Calculated properties

## the intermediate in the aqueous cleavage of the Si-O bond of Si(OH)3-OGe(OH)3 (a cluster model of SiGe's oxide) by OH⁻ with N(CH3)4⁺, 3 further explicit waters, etchant at 1 mol/L, its parts already together, associative path; at this point: adduct
B3LYP-D4/C-PCM results
Si–O(leaving group) distance: 1.782 Å

## third intermediate in the aqueous cleavage of the Si-N bond of SiF3-NHSiH3 (a cluster model of silicon nitride) by HF2⁻ with NH4⁺, 3 further explicit waters, etchant at 1 mol/L, its parts already together, associative path; at this point: adduct
B3LYP-D4/C-PCM results
new Si–O bond length: 1.828 Å
entering group–reaction centre–leaving group bond angle: 87 degrees

## second intermediate in the aqueous cleavage of the Si-O bond of Si(OSiH3)2(O⁻)-OSiH3 (a cluster model of SiO2 in an alkali) by water (helped by H3PO4), 3 further explicit waters, etchant at 1 mol/L, associative path; at this point: adduct
B3LYP-D4/C-PCM results
Si–O(leaving group) distance: 1.805 Å

## the fifth transition state in the aqueous cleavage of the Si-O bond of SiF3-OAl(OH)2(H2O) (a cluster model of a silicate of Al) by F⁻, 3 further explicit waters, etchant at 1 mol/L, associative path; at this point: Si-O breaks
B3LYP-D4/C-PCM results
Si–O(leaving group) distance: 2.937 Å
magnitude of the imaginary frequency ν‡: 73 cm^-1

## third transition state in the aqueous cleavage of the Si-O bond of SiF3-OGa(OH)2(H2O) (a cluster model of a silicate of Ga) by HF, 3 further explicit waters, etchant at 1 mol/L, associative path; at this point: Si-O forms
B3LYP-D4/C-PCM results
Si–O(leaving group) distance: 1.730 Å
magnitude of the imaginary frequency ν‡: 77 cm^-1
interatomic distance r(Si-O) for the developing bond: 2.963 Å
attack angle relative to the bond to the leaving group: 72 degrees

## the second transition state in the aqueous cleavage of the Si-O bond of Si(OH)2F-OSi(OH)3 (a cluster model of SiO2) by F⁻, 6 further explicit waters, etchant at 1 mol/L, associative path; at this point: Si-O breaks
B3LYP-D4/C-PCM results
Si–O(leaving group) distance: 2.569 Å
magnitude of the imaginary frequency ν‡: 95 cm^-1

## second transition state in the aqueous cleavage of the Si-O bond of Si-OH at a corner of the cube Si8O12, whose other corners bear H (a cluster model of SiO2) by HF2⁻, 3 further explicit waters, etchant at 1 mol/L, associative path; at this point: 2 H transfers
B3LYP-D4/C-PCM results
Si–O(leaving group) distance: 1.711 Å
magnitude of the imaginary frequency ν‡: 611 cm^-1

## second transition state in the aqueous cleavage of the Si-O bond of Si(CH2OH)(OH)2-OSiH3 (a cluster model of a low-k film or a silane's monolayer) by OH⁻, 3 further explicit waters, etchant at 1 mol/L, associative path; at this point: Si-O breaks
B3LYP-D4/C-PCM results
Si–O(leaving group) distance: 2.374 Å
magnitude of the imaginary frequency ν‡: 172 cm^-1

## intermediate in the aqueous cleavage of the Si-O bond of Si(OH)3-OGa(OH)2(H2O) (a cluster model of a silicate of Ga) by water (helped by H3PO4), 3 further explicit waters, etchant at 1 mol/L, associative path; at this point: adduct
B3LYP-D4/C-PCM results
Si–O(leaving group) distance: 1.826 Å

## TS3 (aq.) of Si-O hydrolysis in cluster Si(OSiH3)2F-OSiH3 modelling SiO2 under acid, H3O⁺, 3 further explicit waters, etchant at 1 mol/L, associative path; at this point: Si-O breaks
B3LYP-D4/C-PCM results
Si–O(leaving group) distance: 2.268 Å
magnitude of the imaginary frequency ν‡: 117 cm^-1

## first intermediate in the aqueous cleavage of the Si-O bond of SiF-O at a corner of the prism Si6O9, on the edge between its two triangles, whose other corners bear H (a cluster model of SiO2) by water (helped by H3PO4), 3 further explicit waters, etchant at 1 mol/L, associative path; at this point: adduct
B3LYP-D4/C-PCM results
Si–O(leaving group) distance: 1.647 Å

## transition state of the gas-phase ligand exchange SiH2(OCH3)2 + SiH4 → SiH3OCH3 + SiH3OCH3, singlet PES
ωB97X-D3(BJ) results
Si···O separation in the nascent bond: 1.87 Å
BO_Mayer(Si–O) of the forming bond: 0.57

## TaH3(CH3O)2···SiH3OCH3 product complex formed by gas-phase ligand exchange between TaH2(CH3O)3 and SiH4, in the singlet electronic state
ωB97X-D3(BJ) results
distance between the Si and O atoms that become bonded in the reaction: 1.69 Å
Si–O Mayer BO (bond made in the reaction): 0.90

## second intermediate in the aqueous cleavage of the Si-O bond of Si(OH)2F-OH by H2F3⁻, 3 further explicit waters, etchant at 1 mol/L, associative path; at this point: adduct
B3LYP-D4/C-PCM results
Si–O(leaving group) distance: 1.877 Å

## the product complex of the gas-phase ligand exchange Rh(acac)(cod) + SiCl4 → Rh(cod)Cl + SiCl3OC(CH3)(CHC(CH3)(O)), singlet; acac: acetylacetonate, cod: 1,5-cyclooctadiene
ωB97X-D3(BJ) results
distance between the Si and O atoms that become bonded in the reaction: 1.77 Å
Si–O Mayer BO (bond made in the reaction): 1.68

## first transition state in the aqueous cleavage of the Si-O bond of Si(OH)3-OC(O)CH3 (a cluster model of deposited SiO2) by HF, 3 further explicit waters, etchant at 1 mol/L, associative path; at this point: Si-F forms and 2 H transfers
B3LYP-D4/C-PCM results
Si–O(leaving group) distance: 1.709 Å
magnitude of the imaginary frequency ν‡: 187 cm^-1
interatomic distance r(Si-F) for the developing bond: 2.280 Å
attack angle relative to the bond to the leaving group: 176 degrees

## intermediate in the aqueous cleavage of the Si-O bond of Si(OSiH3)2(NH2)-OSiH3 (a cluster model of silicon oxynitride) by H3PO4, 3 further explicit waters, etchant at 1 mol/L, associative path; at this point: adduct
B3LYP-D4/C-PCM results
Si–O(leaving group) distance: 1.650 Å

## first intermediate in the aqueous cleavage of the Si-O bond of Si(CH3)F2-OSiH3 (a cluster model of a low-k organosilicate) by acid hydrolysis with H3O⁺, 3 further explicit waters, etchant at 1 mol/L, associative path; at this point: adduct
B3LYP-D4/C-PCM results
Si–O(leaving group) distance: 1.679 Å

## second intermediate in the aqueous cleavage of the Si-O bond of Si(OSi(OH)3)2(OH)-OSi(OH)3 (a cluster model of SiO2) by water (helped by H3PO4), 3 further explicit waters, etchant at 1 mol/L, associative path; at this point: adduct
B3LYP-D4/C-PCM results
Si–O(leaving group) distance: 1.877 Å

## Si(OH)3-OSiH3 cluster model of SiO2 at the first transition state of silicon–oxygen bond scission by OH⁻ in water, 6 further explicit waters, etchant at 1 mol/L, associative path; at this point: Si-O forms and H transfer
B3LYP-D4/C-PCM results
Si–O(leaving group) distance: 1.667 Å
magnitude of the imaginary frequency ν‡: 203 cm^-1
interatomic distance r(Si-O) for the developing bond: 2.369 Å
attack angle relative to the bond to the leaving group: 176 degrees

## fourth transition state in the aqueous cleavage of the Si-O bond of Si(OH)3-OAs(OH)2 (a cluster model of arsenic-doped oxide) by HF with HCl, 3 further explicit waters, etchant at 1 mol/L, its parts already together, associative path; at this point: Si-O breaks
B3LYP-D4/C-PCM results
Si–O(leaving group) distance: 2.356 Å
magnitude of the imaginary frequency ν‡: 88 cm^-1

## intermediate IM2 in the attack of HF on Si(OH)2F-OSiH3 (a molecular model of SiO2) leading to Si–O cleavage in water, 1 further explicit water, etchant at 1 mol/L, associative path; at this point: adduct
B3LYP-D4/C-PCM results
Si–O(leaving group) distance: 1.896 Å

## intermediate in the aqueous cleavage of the Si-O bond of Si(OSiH3)3-OH (a cluster model of SiO2) by F⁻ with NH4⁺, 3 further explicit waters, etchant at 1 mol/L, its parts already together, associative path; at this point: adduct
B3LYP-D4/C-PCM results
Si–O(leaving group) distance: 1.685 Å
new Si–F bond length: 1.723 Å
entering group–reaction centre–leaving group bond angle: 87 degrees

## fifth transition state in the aqueous cleavage of the Si-O bond of Si(OSiH3)F2-OSiH3 (a cluster model of SiO2) by OH⁻, 6 further explicit waters, etchant at 1 mol/L, associative path; at this point: Si-O breaks
B3LYP-D4/C-PCM results
Si–O(leaving group) distance: 2.316 Å
magnitude of the imaginary frequency ν‡: 71 cm^-1